Calculated properties

amorphous In-Ga mixed oxide with a molar In-to-Ga ratio of 1:5, O atom (bonded to 1 In and 2 Ga; 3.06 Å from the defect) at an O vacancy (charge 0; the missing O was bonded to 3 Ga; nearest metals Ga at 1.9 Å, Ga at 2.2 Å, Ga at 2.4 Å, Ga at 2.6 Å and Ga at 3.9 Å)
functional: r2SCAN meta-GGA
remark: such values missed their lab check; a learned potential made the glass; the sign means little, as η is near 1
¹⁷O quadrupolar coupling constant C_Q: -4.83 MHz
η (EFG): 0.93

amorphous Ga-Zn mixed oxide with a molar Ga-to-Zn ratio of 2:1, O atom (bonded to 3 Ga at 1.86 to 1.87 Å), quenched sample no. 3, free of defects
functional: LAK on r2SCAN geometries
remark: such values missed their lab check; a learned potential made the glass
¹⁷O quadrupolar coupling constant C_Q: 4.65 MHz

amorphous Ga-Zn mixed oxide with a molar Ga-to-Zn ratio of 5:1, O atom (bonded to 3 Ga and 1 Zn; to 2 Ga and 1 Zn without the defect; 2.89 Å from the defect) at interstitial H (charge -1; as a hydroxyl; nearest metals Zn at 2.2 Å, Ga at 2.6 Å, Ga at 2.7 Å, Ga at 2.8 Å and Ga at 2.9 Å)
functional: r2SCAN meta-GGA
remark: such values missed their lab check; a learned potential made the glass; metals trap two of the electrons; includes a lasting rearrangement of the glass
¹⁷O quadrupolar coupling constant C_Q: -2.88 MHz
η (EFG): 0.84

amorphous Ga-Zn mixed oxide with a molar Ga-to-Zn ratio of 1:2, O atom (bonded to 1 Ga and 2 Zn; to 1 Ga and 3 Zn without the defect; 2.14 Å from the defect) at an O vacancy (charge +2; the missing O was bonded to 3 Zn; nearest metals Zn at 1.8 Å, Zn at 1.9 Å, Ga at 3.0 Å, Ga at 3.1 Å and Ga at 3.2 Å)
functional: r2SCAN meta-GGA
remark: such values missed their lab check; a learned potential made the glass; includes a lasting rearrangement of the glass
¹⁷O quadrupolar coupling constant C_Q: 4.76 MHz
η (EFG): 0.61

amorphous In-Zn mixed oxide with a molar In-to-Zn ratio of 2:1, O atom (bonded to 3 In and 1 Zn at 1.95 to 2.33 Å), quenched sample no. 6, free of defects
functional: LAK on r2SCAN geometries
remark: such values missed their lab check; a learned potential made the glass
¹⁷O quadrupolar coupling constant C_Q: 1.28 MHz

a-InGaZnO (In:Ga:Zn = 10:1:1), O atom (bonded to 4 In; 3.31 Å from the defect) at an O vacancy holding one H (charge +1; as H on metal; the missing O was bonded to 2 Ga and 1 Zn; nearest metals Ga at 1.8 Å, Zn at 1.9 Å, Ga at 2.8 Å, Ga at 3.2 Å and In at 3.5 Å)
functional: r2SCAN meta-GGA
remark: such values missed their lab check; a learned potential made the glass
¹⁷O quadrupolar coupling constant C_Q: 1.94 MHz
η (EFG): 0.64

amorphous In-Ga mixed oxide with a molar In-to-Ga ratio of 3:1, O atom (bonded to 4 In; 3.58 Å from the defect) at an O vacancy holding two H (charge +2; as one H on metal and a hydroxyl; the missing O was bonded to 4 In; nearest metals In at 2.2 Å, In at 2.2 Å, In at 2.2 Å, In at 2.7 Å and In at 3.8 Å)
functional: LAK on r2SCAN geometries
remark: such values missed their lab check; a learned potential made the glass
¹⁷O quadrupolar coupling constant C_Q: -0.91 MHz

amorphous In-Ga mixed oxide with a molar In-to-Ga ratio of 2:1, O atom (bonded to 2 In and 1 Ga; 3.05 Å from the defect) at an O vacancy (charge 0; the missing O was bonded to 2 In and 1 Ga; nearest metals In at 1.7 Å, Ga at 1.9 Å, In at 2.4 Å, In at 3.4 Å and In at 3.4 Å)
functional: r2SCAN meta-GGA
remark: such values missed their lab check; a learned potential made the glass; it may ionize in a larger cell
¹⁷O quadrupolar coupling constant C_Q: 3.83 MHz
η (EFG): 0.71

a-InGaZnO (In:Ga:Zn = 4:1:1), O atom (bonded to 2 In and 1 Ga; 3.45 Å from the defect) at interstitial H (charge -1; as H on metal; nearest metals Ga at 1.6 Å, In at 2.8 Å, In at 3.1 Å, In at 3.3 Å and Ga at 3.3 Å)
functional: r2SCAN meta-GGA
remark: such values missed their lab check; a learned potential made the glass; usually not the lowest form at this charge
¹⁷O quadrupolar coupling constant C_Q: 5.42 MHz
η (EFG): 0.26

a-Ga₂O₃, O atom (bonded to 3 Ga at 1.86 to 1.89 Å), quenched sample no. 7, free of defects
functional: LAK on r2SCAN geometries
remark: such values missed their lab check; a learned potential made the glass
¹⁷O quadrupolar coupling constant C_Q: 5.00 MHz

amorphous In-Zn mixed oxide with a molar In-to-Zn ratio of 1:2, O atom (bonded to 1 In and 3 Zn; 3.88 Å from the defect) at two interstitial H from a split H2 (charge 0; as one H on metal and a hydroxyl; the metals nearest to either H are Zn at 1.6 Å, Zn at 2.4 Å, Zn at 2.4 Å, Zn at 2.5 Å and In at 2.6 Å)
functional: HSE06 on r2SCAN geometries
remark: such values missed their lab check; a learned potential made the glass
¹⁷O quadrupolar coupling constant C_Q: -3.10 MHz

melt-quenched amorphous InGaZnO₄ (quench rate 3 K/ps), O atom (bonded to 2 Ga and 1 Zn; to 2 Ga and 2 Zn without the defect; 2.65 Å from the defect) at an O vacancy with one H 2.1 Å away (charge -1; as H on metal; the missing O was bonded to 2 In, 1 Ga and 1 Zn; the metals nearest to the vacant site are In at 1.3 Å, In at 2.1 Å, Ga at 2.3 Å, Zn at 2.7 Å and Ga at 3.4 Å)
functional: HSE06 on r2SCAN geometries
remark: such values missed their lab check; a learned potential made the glass; metals trap two of the electrons, and in HSE06 such forms are almost never as stable as charge +1
¹⁷O quadrupolar coupling constant C_Q: 4.79 MHz

amorphous In-Ga mixed oxide with a molar In-to-Ga ratio of 1:1, O atom (bonded to 3 In and 1 Ga; to 2 In and 1 Ga without the defect; 3.58 Å from the defect) at an O vacancy with one H 3.4 Å away (charge -1; as H on metal; the missing O was bonded to 3 In and 1 Ga; the metals nearest to the vacant site are In at 1.5 Å, In at 2.0 Å, Ga at 2.2 Å, In at 3.3 Å and Ga at 3.6 Å)
functional: r2SCAN meta-GGA
remark: such values missed their lab check; a learned potential made the glass; metals trap two of the electrons, and in HSE06 such forms are almost never as stable as charge +1
¹⁷O quadrupolar coupling constant C_Q: 2.52 MHz
η (EFG): 0.55

a-InGaZnO (In:Ga:Zn = 2:1:3), O atom (bonded to 1 In, 1 Ga and 2 Zn; 2.97 Å from the defect) at an O vacancy holding one H (charge +1; as H on metal; the missing O was bonded to 2 In and 2 Zn; nearest metals Zn at 2.0 Å, In at 2.1 Å, In at 2.4 Å, Zn at 2.5 Å and Zn at 3.5 Å)
functional: HSE06 on r2SCAN geometries
remark: such values missed their lab check; a learned potential made the glass; the sign means little, as η is near 1
¹⁷O quadrupolar coupling constant C_Q: -2.79 MHz

a-InGaZnO (In:Ga:Zn = 3:2:1), O atom (of a hydroxyl; neighbours Ga at 1.91 Å (which has 4 O), In at 2.34 Å (6 O); H at 0.972 Å; 0.97 Å from the defect) at an O vacancy holding two H (charge +2; as one H on metal and a hydroxyl; the missing O was bonded to 2 In and 1 Ga; nearest metals In at 2.0 Å, In at 2.1 Å, Ga at 2.8 Å, Ga at 3.0 Å and Ga at 3.4 Å)
functional: LAK on r2SCAN geometries
remark: such values missed their lab check; a learned potential made the glass; the sign means little, as η is near 1
¹⁷O quadrupolar coupling constant C_Q: -5.98 MHz
η (EFG): 0.89

a-InGaZnO (In:Ga:Zn = 1:4:1), O atom (bonded to 2 In and 1 Ga; 3.24 Å from the defect) at interstitial H (charge -1; as H on metal; nearest metals Ga at 1.7 Å, Ga at 1.8 Å, Ga at 2.6 Å, Zn at 2.7 Å and In at 3.1 Å)
functional: r2SCAN meta-GGA
remark: such values missed their lab check; a learned potential made the glass; usually not the lowest form at this charge; the sign means little, as η is near 1
¹⁷O quadrupolar coupling constant C_Q: 5.51 MHz
η (EFG): 1

amorphous In-Zn mixed oxide with a molar In-to-Zn ratio of 1:5, O atom (bonded to 1 In and 3 Zn; 3.14 Å from the defect) at an O vacancy holding two H (charge 0; as two H on metals; the missing O was bonded to 2 In and 2 Zn; nearest metals Zn at 2.1 Å, Zn at 2.1 Å, In at 2.2 Å, In at 2.8 Å and Zn at 3.2 Å)
functional: LAK on r2SCAN geometries
remark: such values missed their lab check; a learned potential made the glass
¹⁷O quadrupolar coupling constant C_Q: -1.48 MHz

amorphous In-Ga mixed oxide with a molar In-to-Ga ratio of 1:2, O atom (neighbours Ga at 1.88 Å (which has 4 O), Ga at 1.93 Å (4 O), In at 2.12 Å (6 O); 2.1 Å from the defect) at an O vacancy (charge +2; the missing O was bonded to 3 In and 1 Ga; nearest metals Ga at 2.3 Å, In at 2.3 Å, In at 2.4 Å, In at 2.7 Å and Ga at 2.9 Å)
functional: r2SCAN meta-GGA
remark: such values missed their lab check; a learned potential made the glass
¹⁷O quadrupolar coupling constant C_Q: 4.01 MHz
η (EFG): 0.34

amorphous In-Zn mixed oxide with a molar In-to-Zn ratio of 5:1, O atom (bonded to 4 In; 3.32 Å from the defect) at interstitial H (charge -1; as H on metal; nearest metals In at 1.8 Å, In at 2.1 Å, In at 2.8 Å, In at 3.1 Å and In at 3.2 Å)
functional: LAK on r2SCAN geometries
remark: such values missed their lab check; a learned potential made the glass; usually not the lowest form at this charge
¹⁷O quadrupolar coupling constant C_Q: 2.06 MHz

a-InGaZnO (In:Ga:Zn = 2:1:1), O atom (bonded to 4 In; 2.95 Å from the defect) at an O vacancy holding two H (charge +2; as one H on metal and a hydroxyl; the missing O was bonded to 1 In, 2 Ga and 1 Zn; nearest metals Ga at 1.7 Å, Zn at 2.0 Å, In at 2.2 Å, Ga at 2.9 Å and In at 3.8 Å)
functional: r2SCAN meta-GGA
remark: such values missed their lab check; a learned potential made the glass
¹⁷O quadrupolar coupling constant C_Q: 3.04 MHz
η (EFG): 0.84

a-InGaZnO (In:Ga:Zn = 2:3:1), O atom (bonded to 2 Ga and 1 Zn; 3.59 Å from the defect) at interstitial H (charge -1; as a hydroxyl; nearest metals In at 2.3 Å, Ga at 2.5 Å, Ga at 2.6 Å, Ga at 2.7 Å and Zn at 3.0 Å)
functional: HSE06 on r2SCAN geometries
remark: such values missed their lab check; a learned potential made the glass; metals trap two of the electrons, and in HSE06 such forms are almost never as stable as charge +1; includes a lasting rearrangement of the glass
¹⁷O quadrupolar coupling constant C_Q: 6.94 MHz

amorphous In2O3, O atom (bonded to 3 In at 2.09 to 2.18 Å), defect-free, quenched sample 5
functional: LAK on r2SCAN geometries
remark: such values missed their lab check; a learned potential made the glass
¹⁷O quadrupolar coupling constant C_Q: 3.49 MHz

amorphous In-Zn mixed oxide with a molar In-to-Zn ratio of 1:1, O atom (bonded to 3 In and 2 Zn; 3.99 Å from the defect) at interstitial H (charge +1; as a hydroxyl; nearest metals Zn at 2.5 Å, In at 2.6 Å, In at 2.6 Å, In at 2.7 Å and In at 3.1 Å)
functional: HSE06 on r2SCAN geometries
remark: such values missed their lab check; a learned potential made the glass; includes a lasting rearrangement of the glass
¹⁷O quadrupolar coupling constant C_Q: 1.21 MHz

a-InGaZnO (In:Ga:Zn = 3:1:1), O atom (bonded to 3 In and 1 Zn at 1.88 to 2.19 Å), quenched sample no. 8, free of defects
functional: LAK on r2SCAN geometries
remark: such values missed their lab check; a learned potential made the glass; the sign means little, as η is near 1
¹⁷O quadrupolar coupling constant C_Q: -1.37 MHz

a-InGaZnO (In:Ga:Zn = 2:1:2), O atom (bonded to 2 Ga and 2 Zn; 2.88 Å from the defect) at an O vacancy holding one H (charge +1; as H on metal; the missing O was bonded to 1 In, 1 Ga and 1 Zn; nearest metals Ga at 1.9 Å, Zn at 2.2 Å, Zn at 2.7 Å, In at 3.0 Å and Ga at 3.7 Å)
functional: LAK on r2SCAN geometries
remark: such values missed their lab check; a learned potential made the glass
¹⁷O quadrupolar coupling constant C_Q: -3.32 MHz

amorphous In-Zn oxide (In:Zn = 1:3), O atom (bonded to 1 In and 3 Zn; 3.87 Å from the defect) at interstitial H (charge -1; as H on metal; nearest metals Zn at 1.6 Å, Zn at 1.7 Å, Zn at 2.7 Å, In at 2.9 Å and Zn at 3.2 Å)
functional: LAK on r2SCAN geometries
remark: such values missed their lab check; a learned potential made the glass; usually not the lowest form at this charge; includes a lasting rearrangement of the glass
¹⁷O quadrupolar coupling constant C_Q: 2.73 MHz

a-InGaZnO (In:Ga:Zn = 3:1:2), O atom (bonded to 1 In, 1 Ga and 1 Zn; 2.89 Å from the defect) at an O vacancy holding two H (charge +2; as one H on metal and a hydroxyl; the missing O was bonded to 1 In and 2 Zn; nearest metals Zn at 1.9 Å, Zn at 2.0 Å, In at 2.1 Å, In at 3.3 Å and Ga at 3.4 Å)
functional: LAK on r2SCAN geometries
remark: such values missed their lab check; a learned potential made the glass; the sign means little, as η is near 1
¹⁷O quadrupolar coupling constant C_Q: -3.83 MHz

amorphous Ga-Zn mixed oxide with a molar Ga-to-Zn ratio of 1:5, O atom (bonded to 1 Ga and 3 Zn; 2.79 Å from the defect) at an O vacancy (charge +2; the missing O was bonded to 2 Ga and 1 Zn; nearest metals Zn at 2.3 Å, Ga at 2.9 Å, Ga at 2.9 Å, Zn at 3.0 Å and Zn at 3.2 Å)
functional: HSE06 on r2SCAN geometries
remark: such values missed their lab check; a learned potential made the glass; includes a lasting rearrangement of the glass
¹⁷O quadrupolar coupling constant C_Q: 2.57 MHz